Calculated properties

r²SCAN+rVV10 gives La2Ni2Se5 (Pnma) a largest atomic moment of 1.26 μB and a magnetisation of 0.00 T.
PET-MAD, harmonic, on a structure that the potential relaxed and DFT didn't predicts that SrRu2S5 (Cmc21) has a lowest optical phonon at Γ (negative if imaginary) by a learned potential of 17 cm⁻¹, a highest phonon at Γ without the LO shift by a learned potential of 418 cm⁻¹, a lowest phonon among the waves that double the cell (negative if imaginary) by a learned potential of 7 cm⁻¹, a most imaginary phonon (negative, or 0 if there is none) by a learned potential of 0 cm⁻¹, a top of the phonon spectrum by a learned potential of 419 cm⁻¹ and a mean phonon frequency by a learned potential of 247 cm⁻¹.